Calculations on Zn(Pb) in pyrite-type PbO2 in Pa-3 (25% Zn doping) with r2SCAN yield a lattice constant a of 5.281 Å, a mean distance from the doped site to its 6 nearest neighbours of 2.112 Å and a change in volume per atom of -4.713 %.
Calculations on Y4HfN5 in I4/m with r2SCAN yield a lattice constant a of 7.600 Å, a lattice constant c of 4.808 Å, a density of 7.225 g/cm³, a mean distance to the nearest neighbour of 2.336 Å and a shortest distance between two atoms of 2.273 Å.
With PBEsol, we obtain for F(O) (5-fold site) in YbCrO3 orthochromite (1 of 24 replaced) a lattice constant a of 5.536 Å, a lattice constant b of 7.397 Å, a lattice constant c of 5.126 Å, a mean distance from the doped site to its 2 nearest neighbours of 2.090 Å and a change in volume per atom of 0.906 %.
Calculations on Mo(V) in A15 V3Pd (4.17% Mo doping) with r2SCAN yield a lattice constant a of 4.790 Å, a mean distance from the doped site to its 14 nearest neighbours of 2.799 Å and a change in volume per atom of 0.582 %.
With PBEsol, we obtain for Fe(Rh) (next to 6 Rh and 6 Ru) in hexagonal Ru4Rh3Ni intermetallic in P-6m2 (16.7% Fe doping) a lattice constant a of 2.670 Å, a lattice constant c of 16.71 Å, a mean distance from the doped site to its 12 nearest neighbours of 2.592 Å and a change in volume per atom of -1.579 %.
Calculations on BiSbSe3 in Pmn21 with r²SCAN+D3(BJ) yield a lattice constant a of 4.052 Å, a lattice constant b of 12.06 Å and a lattice constant c of 11.53 Å.
With r2SCAN, we obtain for P substituting for Te (site 3 of 3) in Y8Sb3Te4 in C2/m (1 in 8) a lattice constant a of 12.18 Å, a lattice constant b of 12.18 Å, a lattice constant c of 8.603 Å, a mean distance from the doped site to its 6 nearest neighbours of 2.810 Å and a change in volume per atom of -1.274 %.
With r2SCAN, we obtain for Mo(Nb) (site 1 of 6) in orthorhombic ordered NbAs0.25P0.75 in Pmm2 (1 of 16 replaced) a lattice constant a of 3.366 Å, a lattice constant b of 6.710 Å, a lattice constant c of 11.50 Å, a mean distance from the doped site to its 6 nearest neighbours of 2.519 Å and a change in volume per atom of -0.697 %.
Calculations on Pb(Rh) in Rh (1 of 27 replaced) with r2SCAN yield a lattice constant a of 3.828 Å, a mean distance from the doped site to its 12 nearest neighbours of 2.754 Å and a change in volume per atom of 2.251 %.
With r2SCAN, we obtain for an ultrathin sheet of tin nickel fluoride Sn2NiF6 a lattice constant a of 5.861 Å and a height between the outermost atoms of 1.755 Å.
Calculations on Zr2ZnIn in Pmmm with r2SCAN yield a lattice constant a of 3.137 Å, a lattice constant b of 4.139 Å, a lattice constant c of 6.217 Å, a density of 7.459 g/cm³, a mean distance to the nearest neighbour of 2.999 Å and a shortest distance between two atoms of 2.971 Å.
Calculations on tetragonal ordered In0.8Ga0.2N in I4/m with r2SCAN yield a lattice constant a of 7.237 Å, a lattice constant c of 4.607 Å, a density of 8.246 g/cm³, a mean distance to the nearest neighbour of 2.220 Å and a mean distance from N to its 6 nearest neighbours of 2.295 Å.
With HSE06, we obtain for Cl(Se) in orthorhombic Ba3InSe4Br in Fmmm (1 of 16 replaced) a lattice constant a of 12.45 Å, a lattice constant b of 12.38 Å, a lattice constant c of 15.16 Å, a mean distance from the doped site to its nearest neighbour of 2.926 Å and a change in volume per atom of 1.606 %.
With HSE06, we obtain for monoclinic Ba3Sc2Bi4 intermetallic in C2/m a lattice constant a of 15.79 Å, a lattice constant b of 4.940 Å, a lattice constant c of 10.78 Å, a density of 6.242 g/cm³, a mean distance to the nearest neighbour of 3.071 Å and a β of the conventional cell of 122.2 °.
With r2SCAN, we obtain for CaCo4In6 in I-42m a lattice constant a of 6.760 Å, a lattice constant c of 9.561 Å, a density of 7.332 g/cm³, a mean distance to the nearest neighbour of 2.570 Å and a shortest distance between two atoms of 2.327 Å.
Calculations on Cd3ZnSe4 in Pmm2 with r2SCAN yield a lattice constant a of 4.235 Å, a lattice constant b of 8.513 Å and a lattice constant c of 6.032 Å.